Simulation summary

Task: estimate the HSE06 on r2SCAN geometries result for a Ga atom (bonded to 4 O at 1.80 to 1.92 Å) in a-InGaZnO4 (cooling rate 3 K/ps) (defect-free quenched configuration #7) (remark: such values missed their lab check; a learned potential made the glass).
Answer: quadrupole coupling C_Q of ⁷¹Ga 21.2 MHz